Computed values

Within r2SCAN+rVV10, HfTe$_{4}$ in P4/mcc, No. 124 is found to have a formation energy of -0.58 eV per atom.

Ca$_{3}$Al$_{4}$O$_{9}$ in Cmm2, No. 35 was studied in hybrid DFT (HSE06), where its formation energy equals -3.14 eV per atom.

Ca$_{11}$Pt$_{2}$Ge$_{17}$O$_{48}$ in P1, No. 1 was studied in hybrid DFT (HSE06), where its formation energy equals -2.09 eV per atom.

Cu11Au7Si2 in Cm was studied in DFT (r2SCAN), where its formation energy equals -0.03 eV per atom.